{"compound": "(101) orthorhombic Sc5Si4 surface", "space_group": "Pnma, no. 62", "method": "GGA-PBEsol", "surface energy [J/m²]": 1.53}
{"compound": "Cr36Al18C18O", "space_group": "P-6m2", "system": "no spin", "method": "r²SCAN", "formation energy [eV per atom]": -0.11}
{"compound": "tetragonal NaInGeSe4", "space_group": "I-4, no. 82", "method": "r2SCAN+rVV10", "shear modulus [GPa]": 10, "Young's modulus [GPa]": 26}
{"compound": "monoclinic BiPd2SbS2", "space_group": "P2_1, no. 4", "system": "elements: Pd and Sb", "method": "r2SCAN+rVV10", "energy of the cheapest swap of Pd and Sb [eV]": 2.23}
{"compound": "orthorhombic Sc2ZrO5", "space_group": "Cmc2_1, no. 36", "method": "r²SCAN", "density [g/cm³]": 4.02, "energy above competing phases [meV/atom]": 22, "cohesive energy [eV/atom]": 7.27}
{"compound": "BaRh3Sb2", "space_group": "C2/m", "method": "r²SCAN", "magnetic moment [μB per atom]": 0.00}
{"compound": "tetragonal Hf3TaRu4", "space_group": "P4/mmm, no. 123", "method": "r²SCAN", "remark": "62% if the elements aren't told apart", "share of the equilibrium shape on its main form of face [%]": 41.1}
{"compound": "cubic Ag3TaTe4", "space_group": "P-43m, no. 215", "method": "an optimally tuned hybrid (PBE-based)", "tuned share of exact exchange at short range [%]": 25.8, "spread of the Wannier function that it's tuned on [Å²]": 3.42}
{"compound": "Ruddlesden-Popper dicalcium manganate", "space_group": "I4_1/acd, no. 142", "method": "r2SCAN+U", "bulk modulus [GPa]": 156}
{"compound": "Ti3Nb2MoB4", "space_group": "P2/m", "method": "r²SCAN", "bulk modulus [GPa]": 228}
{"compound": "Zr2PS", "space_group": "R3m", "method": "r²SCAN", "volume [Å³ per atom]": 18.4}
{"compound": "rhombohedral ordered Mg0.6Cd0.4Te", "space_group": "R3m, no. 160", "system": "neutral vacancy on the cadmium sublattice (VCd)", "method": "r2SCAN+rVV10", "change of the net moment by a vacancy [μB]": 0.00}
{"compound": "triclinic La3Re2O9", "space_group": "P-1, no. 2", "method": "r²SCAN", "bulk modulus [GPa]": 144}
{"compound": "orthorhombic LiMgAsO4", "space_group": "Pnma, no. 62", "method": "HSE", "formation energy [eV per atom]": -2.07}
{"compound": "tetragonal LaFe2Si2", "space_group": "I4/mmm, no. 139", "method": "GGA-PBEsol", "density [g/cm³]": 6.48, "energy above competing phases [meV/atom]": -38, "states at Fermi level [per eV per atom]": 0.59}
{"compound": "zinc-blende GaAs", "space_group": "F-43m", "system": "start: r²SCAN", "method": "G0W0 from r2SCAN", "least direct gap by G0W0 from r2SCAN [eV]": 1.47, "excess of the least direct gap over the band gap by G0W0 from r2SCAN [eV]": 0.00, "observed": "band gap 1.43 eV (zincblende)"}
{"compound": "(10-14) beta-lutetium borate surface", "method": "r²SCAN", "ionization energy [eV]": 6.52}
{"compound": "cubic CaMg3", "space_group": "Fm-3m, no. 225", "method": "r²SCAN", "magnetic moment [μB per atom]": 0.00}
{"compound": "orthorhombic Hf3ZnO", "space_group": "Cmcm, no. 63", "method": "r²SCAN", "shear modulus [GPa]": 89, "Young's modulus [GPa]": 226}
{"compound": "trigonal CaZrNi2As2", "space_group": "P-3m1, no. 164", "method": "r²SCAN", "shear modulus [GPa]": 54, "Young's modulus [GPa]": 140}
{"compound": "cubic calcium gallate", "space_group": "Fd-3m, no. 227", "method": "HSE", "calculated least direct gap [eV]": 4.60, "density [g/cm³]": 4.94, "energy above competing phases [meV/atom]": 102}
{"compound": "monoclinic ZnGeAsP", "space_group": "Cc, no. 9", "method": "HSE", "calculated band gap [eV]": 1.63}
{"compound": "(114) orthorhombic TiW2Re surface", "space_group": "Immm, no. 71", "method": "GGA-PBEsol", "surface energy [J/m²]": 3.62}
{"compound": "orthorhombic titanium oxysulfate", "space_group": "Pnma, no. 62", "method": "derived from a search for surface states (r2SCAN)", "share of the crystal's semilocal gap that the face keeps [%]": 90}
{"compound": "hexagonal BaGeSi3O9", "space_group": "P-6c2, no. 188", "method": "an optimally tuned hybrid with spin-orbit coupling", "calculated band gap [eV]": 7.79}
{"compound": "orthorhombic LuNi", "space_group": "Pnma, no. 62", "method": "r2SCAN+rVV10", "shear modulus [GPa]": 32, "Young's modulus [GPa]": 86}
{"compound": "orthorhombic SrSCl", "space_group": "Immm, no. 71", "system": "interstitial hydrogen atom (H_{i})", "method": "the study of a defect (r2SCAN+rVV10, against HSE06's band edges)", "defect's formation energy in mid-gap, under the growth that favours it [eV]": 1.74}
{"compound": "Sr2SnO4", "space_group": "Cmce", "method": "r²SCAN", "formation energy [eV per atom]": -2.64}
{"compound": "Hf14ZrReO32", "space_group": "P1", "system": "(10-2) surface", "method": "r²SCAN", "surface energy [J/m²]": 1.55}
{"compound": "triclinic CaAs2P", "space_group": "P-1, no. 2", "method": "r2SCAN+rVV10", "volume [Å³ per atom]": 22.0}
{"compound": "tetragonal LiSrN", "space_group": "P4_2/mmc, no. 131", "method": "r²SCAN", "volume [Å³ per atom]": 18.0}
{"compound": "tetragonal FeCo2", "space_group": "I4/mmm, no. 139", "method": "r²SCAN", "density [g/cm³]": 8.55, "energy above competing phases [meV/atom]": 7, "cohesive energy [eV/atom]": 4.85, "states at Fermi level [per eV per atom]": 0.62}